AlAsIn4N4 (space group Imm2, #44); DFT-HSE06; calculated band gap E_g 0.00 eV